When CsGdSiS4 [P2_12_12_1] is calculated with r²SCAN+rVV10, the heat of formation is -1.7 eV atom⁻¹.
We ran r²SCAN on ZrPt [Pnma] and found that its heat of formation is -1.2 eV atom⁻¹. Measurements on ZrPt (Cmcm) find a formation enthalpy of -190 kJ/mol.
We ran r²SCAN+rVV10 on K2ZrS3 [Cmcm] and found that its heat of formation is -1.7 eV atom⁻¹.
We ran r²SCAN+U+rVV10 on TlCa2MnCl8 [P2/m] and found that its heat of formation is -2.0 eV atom⁻¹.
We ran r²SCAN on ScCo6Zn6 [Immm] and found that its heat of formation is -0.1 eV atom⁻¹.
We ran r²SCAN on Sc6NiAg2 [Amm2] and found that its heat of formation is -0.2 eV atom⁻¹.
When Pt2AuGa2 [P4/mbm] is calculated with r²SCAN, the heat of formation is -0.5 eV atom⁻¹.
We ran r²SCAN on SrMg2ZnGe [I4mm] and found that its heat of formation is -0.4 eV atom⁻¹.
We ran r²SCAN on Tl2CaCdF6 [P4/mmm] and found that its heat of formation is -2.8 eV atom⁻¹.
We ran r²SCAN on V2MoCo9 [R3m] and found that its heat of formation is 0.0 eV atom⁻¹.
When α-ZrSb2 is calculated with r²SCAN, the heat of formation is -0.6 eV atom⁻¹.
We ran r²SCAN on Ti2Bi3Sb [Fmm2] and found that its heat of formation is -0.2 eV atom⁻¹.
We ran r²SCAN on MgAgZn4 [F-43m] and found that its heat of formation is -0.1 eV atom⁻¹.
We ran r²SCAN+U on Fe2(TeO3)3 [Pnma] and found that its heat of formation is -1.3 eV atom⁻¹.
We ran r²SCAN on K2HgCl4·H2O [Pbam] and found that its heat of formation is -1.5 eV atom⁻¹.
When Eu3Mg5Si5 [Pnma] is calculated with r²SCAN, the heat of formation is -0.5 eV atom⁻¹.
We ran r²SCAN on AgSO4 [I-4] and found that its heat of formation is -1.0 eV atom⁻¹.
When Ba4CuNb3O12 [Im-3m] is calculated with r²SCAN, the heat of formation is -2.9 eV atom⁻¹.
When CaAuInGa [C2/m] is calculated with r²SCAN, the heat of formation is -0.6 eV atom⁻¹.
When Zr2TiNi4As4 [Pm] is calculated with r²SCAN, the heat of formation is -0.8 eV atom⁻¹.
We ran r²SCAN+rVV10 on RbP15 [P-1] and found that its heat of formation is -0.1 eV atom⁻¹.
When ZrCuInGa [Pmmm] is calculated with r²SCAN, the heat of formation is -0.4 eV atom⁻¹.
When C8H6FKO3 [P2_1/c] is calculated with r²SCAN+rVV10, the heat of formation is -0.6 eV atom⁻¹.
When Ba6Au2HI3 [C2/m] is calculated with r²SCAN+rVV10, the heat of formation is -1.1 eV atom⁻¹.
When CuMn4S8 [F-43m] is calculated with r²SCAN, the heat of formation is -0.8 eV atom⁻¹.
When K2Cu(SeO4)2·6H2O [P21/c] is calculated with r²SCAN, the heat of formation is -1.1 eV atom⁻¹.
When AgBiVO5 [P-1] is calculated with r²SCAN, the heat of formation is -1.6 eV atom⁻¹.
When MgPd5Si [P4/mmm] is calculated with r²SCAN, the heat of formation is -0.6 eV atom⁻¹.
We ran r²SCAN+rVV10 on ordered Cs0.8Rb0.2Cl [Immm] and found that its heat of formation is -2.3 eV atom⁻¹.
When LaSn2Te4 [Cmcm] is calculated with r²SCAN+rVV10, the heat of formation is -0.8 eV atom⁻¹.
When BaIrO3 [P63/mmc] is calculated with r²SCAN, the heat of formation is -1.8 eV atom⁻¹.
We ran r²SCAN on Ti2TaV2B6 [Cmmm] and found that its heat of formation is -0.9 eV atom⁻¹.